ordered Ba$_{0.5}$Ca$_{0.5}$Te (P6$_3$/mmc) was studied in r²SCAN+rVV10, where its B$_0$ equals 36 GPa.
AlMn$_3$C (Pnma) was studied in DFT-r2SCAN, where its B$_0$ equals 142 GPa.
Within DFT-PBEsol, Ti$_3$BN (Cmcm) is found to have a B$_0$ of 214 GPa.
Within r²SCAN+rVV10, Pr$_2$SeS$_2$ (Pnma) is found to have a B$_0$ of 78 GPa.
Zr$_3$CsN$_4$ (P6$_3$/mmc) was studied in r²SCAN+rVV10, where its B$_0$ equals 156 GPa.
Within r²SCAN+rVV10, ordered SrPbTe$_{0.5}$Se$_{1.5}$ (I4/mmm) is found to have a B$_0$ of 48 GPa.
Within DFT-r2SCAN, sodium bismuthate (R$\bar{3}$c) is found to have a B$_0$ of 67 GPa.
Within r²SCAN+rVV10, UB$_6$O$_{12}$ (R$\bar{3}$) is found to have a B$_0$ of 50 GPa.